Q: What does r2SCAN+rVV10 give for the reaction H* + H* → H2(g) (recombinative desorption) at two bonded surface atoms (Al-H and As-H) on otherwise pristine AlAs(110) surface (in-plane supercell area of 1.36 nm²) (remark: charges from the smooth valence density)?
A: The net Bader charge of the reacting As at the TS is -1.36 e and the net Bader charge of the reacting Al at the TS is 2.00 e.